Simulation summary

| compound | system | functional | remark | quadrupole coupling constant C_Q of ¹¹⁵In [MHz] | η (EFG) |
|---|---|---|---|---|---|
| low-density amorphous InGaZnO4 (5.53 g/cm³) | In atom (with a share of the trapped electrons; neighbours O at 2.09, 2.12, 2.14 and 2.23 Å; nearest metal In at 2.77 Å; 5.63 Å from the defect) at interstitial H (charge -1; as a hydroxyl; nearest metals Zn at 2.4 Å, Zn at 2.4 Å, Ga at 2.5 Å, In at 2.9 Å and Ga at 2.9 Å) | r²SCAN | such values missed their lab check, which had only other elements; a learned potential made the glass; metals trap two of the electrons, and in HSE06 such forms are almost never as stable as charge +1; includes a lasting rearrangement of the glass | 396 | 0.29 |